- SrLa₂Te₄ [I4̄2d, No. 122]: an optimally tuned hybrid (PBE-based, with a spin-orbit correction) calculated excess of the least direct gap over the band gap, by the optimally tuned hybrid 0.00 eV
- CaCo2O4 [P4122]: r2SCAN meta-GGA energy of formation -1.8 eV per atom
- K₃In₂ [P4₁32, No. 213]: r2SCAN meta-GGA energy of formation -0.1 eV per atom
- La₄Fe₃Ru [R3̄m, No. 166]: r2SCAN meta-GGA density 6.19 g/cm³, energy above competing phases 210 meV/atom, cohesive energy 4.44 eV/atom, states at Fermi level 0.90 per eV per atom
- Lu₂MgTaO₅N [P2₁, No. 4]: DD-r2SCANH with spin-orbit coupling excess of the least direct gap over the band gap by DD-r2SCANH 0.12 eV
- Ge3Mo2N3 [P-3m1]: the learned potential PET-MAD, at its own relaxed structure and not DFT's volume in a learned potential, at its own relaxed structure 12.98 Å³ per atom, formation energy in a learned potential, at its own relaxed structures -0.196 eV per atom, energy above rivals in a learned potential, at its own relaxed structures 135 meV per atom
- Cs₄KS₅ [Cm, No. 8]: r2SCAN meta-GGA net moment 0.0 μB per atom
- Heusler Ni₂FeSn, (111) face: r2SCAN meta-GGA work function 4.7 eV
- PaOs₃B [Pm3̄m, No. 221], (110) face: r2SCAN meta-GGA surface energy 2.7 J/m²
- FeScGeSe5 [P-1]: r2SCAN+rVV10 volume 24 Å³ per atom
- Co2Pd2Zn9 [I-43m]: r2SCAN meta-GGA volume 14 Å³ per atom
- Ta₂NbO₈ [P1̄, No. 2]: r2SCAN meta-GGA mean voltage with Li down to 0.05 V 0.99 V, capacity for Li down to 0.05 V 736 mAh/g, change of volume with Li down to 0.05 V 68 %
- HoMnPS [P6₃mc, No. 186]: r2SCAN+rVV10 (remark: 4f moments left out) largest atomic moment 3.95 μB, magnetisation 0.00 T, lead of parallel spins over the best other order -176 meV per magnetic atom
- LaB₃C₃ [Pm3̄n, No. 223]: r2SCAN meta-GGA net moment 0.0 μB per atom
- TbMn₂Al₂C [P4/mmm, No. 123]: r2SCAN meta-GGA (remark: 4f levels left out) calculated band gap 0.0 eV
- Ag₂InAs [P4/nmm, No. 129]: r2SCAN+rVV10 density 8.44 g/cm³, energy above competing phases 258 meV/atom, cohesive energy 2.93 eV/atom, states at Fermi level 0.27 per eV per atom
- ScMoSbO₆ [Pna2₁, No. 33]: r2SCAN+rVV10 calculated band gap 1.5 eV
- Cs₄(CN)I₃ [R3m, No. 160]: HSE06 hybrid DFT calculated band gap 5.1 eV
- CaMnHf₂Se₆ [C2/m, No. 12]: r2SCAN meta-GGA calculated band gap 1.4 eV
- ZnMoS₄ [I4̄, No. 82]: r2SCAN meta-GGA net moment 0.0 μB per atom
- TaAs [I41md]: r2SCAN meta-GGA energy of formation -0.6 eV per atom
- Mg₃(PO₄)₂·8H₂O [C2/m, No. 12]: r2SCAN+rVV10 shear modulus 33 GPa, Young's modulus 82 GPa
- Ag₃BiFe₄O₁₂ [Im3̄, No. 204]: r2SCAN meta-GGA energy of formation -1.1 eV per atom
- HfMnZn₂ [I4/mmm, No. 139]: r2SCAN meta-GGA largest atomic moment 3.50 μB, magnetisation 0.00 T, size of the spin polarisation at Fermi level 0.00 %, lead of parallel spins over the best other order -8 meV per magnetic atom
- Ti₂MoC₃ [Pnma, No. 62]: r2SCAN meta-GGA density 6.21 g/cm³, energy above competing phases 78 meV/atom, cohesive energy 6.99 eV/atom, states at Fermi level 0.28 per eV per atom
- Cs3TlI4 [R-3m], (11-20) surface: r2SCAN+rVV10 surface energy 0.2 J/m²
- TiV₂O₆ [I4/mmm, No. 139]: r2SCAN+U density 5.07 g/cm³, energy above competing phases 303 meV/atom
- Zn₂TeS [Pmn2₁, No. 31]: r2SCAN+rVV10 volume 23 Å³ per atom
- CuGaAl₂O₅ [P2₁/m, No. 11]: r2SCAN meta-GGA volume 10 Å³ per atom
- In2C [Pma2], no spin: r2SCAN meta-GGA energy of formation 0.0 eV per atom
- Li₂SrCr₂Se₅ [P3, No. 143]: r2SCAN meta-GGA (remark: the magnetic order is undecided) largest atomic moment 2.98 μB, magnetisation 0.33 T, lead of parallel spins over the best other order 0.0 meV per magnetic atom
- VWSi₂ [Pmma, No. 51]: r2SCAN meta-GGA density 8.79 g/cm³, energy above competing phases 62 meV/atom, cohesive energy 5.86 eV/atom, states at Fermi level 0.41 per eV per atom